First-principles data

transition-state theory on rev-vdW-DF2//r2SCAN+rVV10 gives tetrakis(dimethylamido)hafnium adsorbed on a full inhibitor layer of aniline (bound by aniline + OH* → C6H6N* + H2O; 3.8 per nm²), less one molecule per cell, on OH-terminated disordered RuO2 layer on Ru(0001) at 3.8 OH/nm², modelling native ruthenium oxide (1.57 nm² cell, gas at 10 Pa) (remark: not checked against measurements; its electronic state is in doubt; one patch of a glass that a learned potential made; with estimated vibrations) a log10(θ) at adsorption-desorption equilibrium for the intact molecule, 250 °C, reactions ignored of -8.2.

transition-state theory on optB88-vdW//r2SCAN+rVV10 gives MoOF4 adsorbed on a full inhibitor layer of acetylacetone (enol) (bound by Hacac → C5H7O2* + ½ H2; 3.3 per nm²), less one molecule per cell, on clean Mo(110) (1.54 nm² cell, gas at 10 Pa) (remark: not checked against measurements; its electronic state is in doubt; with estimated vibrations) a log10(θ) at adsorption-desorption equilibrium for the intact molecule, 400 °C, reactions ignored of 0.0.

transition-state theory on optB88-vdW//r2SCAN+rVV10 gives tricarbonyl(trimethylenemethane)ruthenium adsorbed on a full inhibitor layer of butyltrihydroxysilane (bound by Si(nBu)(OH)3 + H* → SiC4H11O2* + H2O; 2.8 per nm²), less one molecule per cell, on a-SiO2 with a surface OH coverage of 4.1 per nm² (1.45 nm² cell, gas at 10 Pa) (remark: not checked against measurements; one patch of a glass that a learned potential made; the slab has a lower form; with estimated vibrations) a log10(θ) at adsorption-desorption equilibrium for the intact molecule, 250 °C, reactions ignored of -5.7.

transition-state theory on optB88-vdW//r2SCAN+rVV10 gives HfCl4 adsorbed on a full inhibitor layer of C6H6 (bound by C6H6 → C6H5* + ½ H2; 2.7 per nm²) on clean W(110) (1.48 nm² cell, gas at 10 Pa) (remark: not checked against measurements; with estimated vibrations) a log10(θ) at adsorption-desorption equilibrium for the intact molecule, 250 °C, reactions ignored of -8.1.

transition-state theory on r2SCAN+rVV10 predicts that H2 adsorbed on a full inhibitor layer of benzenethiol (bound by PhSH + NH2* → C6H5S* + NH3; 3.4 per nm²) on amorphous Si3N4 surface with 4.3 NH2 nm⁻² and 4.3 NH nm⁻² (1.16 nm² cell, gas at 10 Pa) (remark: this method missed its lab check on layers' densities and losses; one patch of a glass that a learned potential made; the slab has a lower form) has a log10(θ) at adsorption-desorption equilibrium for the intact molecule, 250 °C, reactions ignored of -7.7.

transition-state theory on optB88-vdW//r2SCAN+rVV10 gives MoCl5 adsorbed on clean Co(0001) (0.84 nm² cell, gas at 10 Pa) (remark: not checked against measurements; the adsorbed molecule has a nearly broken bond) a log10(θ) at adsorption-desorption equilibrium for the intact molecule, 250 °C, reactions ignored of 0.0.

transition-state theory on optB88-vdW//r2SCAN+rVV10 gives tetrakis(dimethylamido)hafnium adsorbed on a full inhibitor layer of butanethiol (bound by BuSH → C4H9S* + ½ H2; 5.6 per nm²), less one molecule per cell, on clean Cu(110) (1.08 nm² cell, gas at 10 Pa) (remark: not checked against measurements; with estimated vibrations) a log10(θ) at adsorption-desorption equilibrium for the intact molecule, 250 °C, reactions ignored of -6.2.

transition-state theory on rev-vdW-DF2//r2SCAN+rVV10 predicts that MoO2Cl2 adsorbed on a full inhibitor layer of butylamine (bound by BuNH2 → C4H10N* + ½ H2; 5.6 per nm²) on bare TiN(100) (1.78 nm² cell, gas at 10 Pa) (remark: not checked against measurements; it binds more strongly between the inhibitors; with estimated vibrations) has a log10(θ) at adsorption-desorption equilibrium for the intact molecule, 400 °C, reactions ignored of -9.2.

transition-state theory on optB88-vdW//r2SCAN+rVV10 predicts that Hf(NO3)4 adsorbed on a full inhibitor layer of bis(dimethylamino)dimethylsilane (bound by SiMe2(NMe2)2 → SiC6H17N2* + ½ H2; 1.9 per nm²) on clean Ru(0001) (1.57 nm² cell, gas at 10 Pa) (remark: not checked against measurements; the inhibitors move aside, over an unknown barrier; with estimated vibrations) has a log10(θ) at adsorption-desorption equilibrium for the intact molecule, 250 °C, reactions ignored of 0.0.

transition-state theory on r2SCAN+rVV10 gives bis(ethylcyclopentadienyl)ruthenium adsorbed on a full inhibitor layer of ethanol (bound by EtOH + OH* → C2H5O* + H2O; 4.5 per nm²) on hydroxylated m-ZrO2(-111) with 4.5 bridging OH/nm² (1.33 nm² cell, gas at 10 Pa) (remark: not checked against measurements; with estimated vibrations) a log10(θ) at adsorption-desorption equilibrium for the intact molecule, 250 °C, reactions ignored of -8.1.

transition-state theory on rev-vdW-DF2//r2SCAN+rVV10 predicts that dicarbonyl(methylcyclopentadienyl)(nitrosyl)molybdenum adsorbed on H-terminated Si(100)-(2×1), one H per surface dimer atom (1.18 nm² cell, gas at 10 Pa) (remark: not checked against measurements) has a log10(θ) at adsorption-desorption equilibrium for the intact molecule, 250 °C, reactions ignored of -9.5.

transition-state theory on rev-vdW-DF2//r2SCAN+rVV10 predicts that dimethylbis(methylcyclopentadienyl)hafnium adsorbed on a full inhibitor layer of acetic acid (bound by AcOH + OH* → C2H3O2* + H2O; 6.7 per nm²), less one molecule per cell, on a-HfO2 with a surface OH coverage of 6.7 per nm² (1.19 nm² cell, gas at 10 Pa) (remark: not checked against measurements; one patch of a glass that a learned potential made; with estimated vibrations) has a log10(θ) at adsorption-desorption equilibrium for the intact molecule, 250 °C, reactions ignored of -8.7.